Simulation summary

compound	system	functional	mean distance to the nearest neighbour [Å]	height between the outermost atoms [Å]	distance from a replaced site to the nearest atom of the rest of the film [Å]
VO₂	thin (100)-oriented layer, about 9 Å thick, with S for the outermost O	GGA-PBE	1.916	9.929	2.263